Simulation summary

We ran r2SCAN on HSE06 geometries on vanadium (V, which isn't a vacancy) on Ti's site in anatase TiO2 [I41/amd] (charge 0, spin 1/2, about Cs symmetry, nucleus: Ti with 6 O at 1.90 to 1.99 Å, 3.01 Å from the atom with the most spin, mean of 2 alike) (remark: hardly checked against measurements for such a metal; in a test radical the isotropic part was over 25% off the all-electron value) and found that its isotropic hyperfine parameter a for ⁴⁷Ti is -5.03 MHz and its dipolar hyperfine constant T for ⁴⁷Ti (A∥ = a_iso + 2T) is -0.30 MHz.